Crystal & Symmetry & Method & Result \\
\hline
La₂Ni₂Cu₃ & C2/m, no. 12 & r2SCAN & La 5d orbital occupancy per atom 2.3; normalized first moment of the occupied La 5d projected density of states about EF -2.34 eV; La 4f orbital occupancy per atom 0.2; normalized first moment of the occupied La 4f projected density of states about EF -1.90 eV; Ni 3d orbital occupancy per atom 8.9; normalized first moment of the occupied Ni 3d projected density of states about EF -1.81 eV \\
KPd₂S₃ & R3̄m, no. 166 & r2SCAN & energy above hull (E_hull) 0.0 meV atom⁻¹; cohesive energy 3.71 eV per atom; volumetric mass density 4.21 g/cm^3 \\
K2Pd3ThS6 & Fmmm & r²SCAN+rVV10 & energy above hull (E_hull) 17 meV atom⁻¹; cohesive energy 4.54 eV per atom; volumetric mass density 4.72 g/cm^3; formation enthalpy with spin-orbit coupling -1.209 eV per atom \\
VRuB₂ & Pmc2₁, no. 26 & r2SCAN & V 3d orbital occupancy per atom 3.8; normalized first moment of the occupied V 3d projected density of states about EF -2.67 eV; Ru 4d orbital occupancy per atom 7.1; normalized first moment of the occupied Ru 4d projected density of states about EF -3.75 eV; B 2p orbital occupancy per atom 2.6; normalized first moment of the occupied B 2p projected density of states about EF -5.39 eV \\
Pd₇Pt₅ & Cm, no. 8 & r2SCAN & worst-axis ρ0λ 7.68 ×10⁻¹⁶ Ω m²; spin polarization P of the electric current 1 % \\
Ta₂AuZn & Cmm2, no. 35 & r2SCAN & N(EF) including spin-orbit coupling 0.59 per eV per atom \\
C₁₀H₁₂Nd₂O₁₄ & P1̄, no. 2 & r²SCAN+rVV10 & elastic stiffness C44 18.4 GPa; elastic stiffness C55 16.3 GPa; elastic stiffness C66 15.3 GPa; elastic stiffness C14 10.2 GPa; elastic stiffness C15 10.4 GPa; elastic stiffness C16 7.7 GPa \\
GaAlO₂ & R3̄m, no. 166 & r2SCAN & ratio of absorption cross-section to particle volume for a small sphere suspended in water at wavelengths of 400 to 700 nm 11 μm²/μm³; ratio of absorption cross-section to particle volume for a small sphere suspended in water at wavelengths of 700 to 1350 nm 2.9 μm²/μm³ \\
MnInSn2S5 & P21 & r²SCAN+rVV10 & elastic stiffness C11 74.5 GPa; elastic stiffness C12 13.5 GPa; elastic stiffness C13 14.8 GPa; elastic stiffness C22 32.6 GPa; elastic stiffness C23 16.0 GPa; elastic stiffness C33 50.4 GPa \\
Ba₂RhPtBi₄ & Amm2, no. 38 & r²SCAN+rVV10 & bare intraband plasma frequency ħω_p 3.15 eV; smallest eigenvalue of the unscreened plasma frequency tensor 2.04 eV; lowest plasmon energy 11.40 eV; LSPR quality factor −ε′/ε″ (λ = 633 nm) 0.07; percentage of solar radiation absorbed by an opaque slab 47 %; daylight transmission at 10 nm thickness 34 % \\
Hf₄TlInC₂ & P6̄m2, no. 187 & r2SCAN & electric field gradient Vzz at C 0.21 ×10²¹ V/m²; EFG asymmetry (C) 0.00 \\
Sc₂WC₃ & Pbam, no. 55 & r2SCAN & Sc 3d orbital occupancy per atom 1.8; normalized first moment of the occupied Sc 3d projected density of states about EF -3.08 eV; W 5d orbital occupancy per atom 4.7; normalized first moment of the occupied W 5d projected density of states about EF -4.22 eV; C 2p orbital occupancy per atom 3.3; normalized first moment of the occupied C 2p projected density of states about EF -4.31 eV \\
Ti5Fe4Pt & P4/mmm & r2SCAN & plasma frequency ωp 4.59 eV; vF,rms 4.29 ×10⁵ m/s; product of electrical resistivity ρ and carrier mean free path λ 11.3 ×10⁻¹⁶ Ω m²; minimum unscreened plasma frequency 3.89 eV; ħω_p (max) 4.90 eV; resistivity–mean free path product along the best axis 9.67 ×10⁻¹⁶ Ω m² \\
RhZn₂Al & I4/mmm, no. 139 & r2SCAN & V/N 13.6 Å3/atom \\
Li₂BaBe₄O₆ & P4/ncc, no. 130 & r2SCAN & average Bader volume per Li atom 2.9 Å3; average Bader volume per Ba atom 21.3 Å3; average Bader volume per Be atom 1.4 Å3; average Bader volume per O atom 14.1 Å3 \\
La₂Rh₃PtSi₄ & P4̄m2, no. 115 & r2SCAN & computed energy gap including spin-orbit interaction 0.00 eV \\
AuBi2Te & R-3m & r²SCAN+rVV10 & Te 5s orbital occupancy per atom 1.9; normalized first moment of the occupied Te 5s projected density of states about EF -11.30 eV; Te 5p orbital occupancy per atom 4.2; normalized first moment of the occupied Te 5p projected density of states about EF -2.89 eV \\
Sc2HfRh4Zn & R-3m & r2SCAN & Zn 3d orbital occupancy per atom 10; normalized first moment of the occupied Zn 3d projected density of states about EF -7.23 eV \\
In₅Sn₄Bi₂ & C2/m, no. 12 & r2SCAN & minimum Sn–Bi interatomic distance 3.12 Å; minimum In–Bi interatomic distance 3.16 Å; dNN(Sn–Sn) 3.21 Å; dNN(In–In) 3.25 Å \\
LiAgBi₂S₄ & P2/m, no. 10 & r2SCAN & electron DOS mass mde 0.37 m_0; conduction band effective density of states Nc at 300 K 5.7e+18 cm⁻³; energy of the next conduction band above the lowest one 0.68 eV; hole effective mass mp* 0.35 m_0; valence-band density-of-states effective mass 0.53 m_0; NV (300 K) 9.8e+18 cm⁻³ \\
Nb3V3Rh2 & R32 & r2SCAN & Nb-4d N(EF) per eV per Nb atom 0.41; V-3d N(EF) per eV per V atom 0.78; Rh-4d N(EF) per eV per Rh atom 0.33 \\
MnFe₂Cl₈ & C2/m, no. 12 & r²SCAN+U+rVV10 & minimum Fe–Cl interatomic distance 2.15 Å; minimum Mn–Cl interatomic distance 2.53 Å \\
Sm₂USe₅ & Pnma, no. 62 & r²SCAN+rVV10 & energy offset ΔE to the next same-spin valence band 0.24 eV \\
Hf6Ni16Si7 & Fm-3m & r2SCAN & D(EF) 0.50 per eV per atom \\
C₁₄H₈N₂ & C2/c, no. 15 & r²SCAN+rVV10 & computed smallest direct band-gap energy Eg,dir 3.19 eV \\
Ti₂NbSi & P4/mmm, no. 123 & r2SCAN & Nb NQCC (absolute value) 31.2 MHz; highest nuclear quadrupole resonance frequency of niobium 5.21 MHz; electric field gradient Vzz at Si 1.08 ×10²¹ V/m²; EFG asymmetry (Si) 0.00 \\
La₈Rh₅Ir & I4̄, no. 82 & r2SCAN & ΔHf -0.74 eV per atom \\
CsBeCrS₃ & Cmcm, no. 63 & r2SCAN & Néel temperature TN 46 K; mean-field estimate of the ordering temperature 126 K; Curie–Weiss temperature 75 K; energy span of the magnon dispersion 39 meV; fastest spin-wave speed 5.3 km/s \\
NaTl₅Cl₆ & C2/m, no. 12 & r²SCAN+rVV10 & electron DOS mass mde 0.55 m_0; conduction band effective density of states Nc at 300 K 1e+19 cm⁻³; energy of the next conduction band above the lowest one 0.90 eV; hole effective mass mp* 0.97 m_0; valence-band density-of-states effective mass 2.0 m_0; NV (300 K) 7e+19 cm⁻³ \\
Ta₉NbSeS₃ & P4mm, no. 99 & r²SCAN+rVV10 & bulk modulus B0 108 GPa \\
CdZnCl₄ & C2/m, no. 12 & r²SCAN+rVV10 shifted to the HSE06 gap & refractive index in the long-wavelength limit 1.86; ε_inf 3.47; refractive index at 589 nm 1.89; long-wavelength refractive-index anisotropy 0.052; 589 nm birefringence 0.055; V-number 40 \\
WTe₂Cl₆ & P2₁/c, no. 14 & r²SCAN+U+rVV10 & energy above hull (E_hull) 42 meV atom⁻¹; volumetric mass density 4.17 g/cm^3 \\